We ran HSE06 hybrid DFT on a S interstitial (S$_{\mathrm{i}}$) in InAsS$_3$ in Cmc2$_1$, no. 36 and found that its transition level (0/+2) above E$_v$ is 0.58 eV and its transition level (0/+2) below E$_c$ is 0.92 eV.
We ran r²SCAN+U on the (100) surface of NiNb2O6 in Pbcn (ending in O over Nb, from the bulk band edges) and found that its IP is 10.24 eV.